With r2SCAN+rVV10, we obtain for a top Sc atom (originally bonded to 5 F) carrying 1 CH3COO (the surface has 1 F fewer) on (100) ScF3 at the fivefold site (1.62 nm² cell) (remark: includes a rearrangement of the surface) a Bader charge of the Sc atom of 2.27 e, a total Bader charge of the ligands of -0.67 e, an outward displacement of the Sc atom of 0.06 Å, a length of the Sc atom's shortest bond to the surface of 2.01 Å and a number of the Sc atom's remaining bonds to the surface of 5.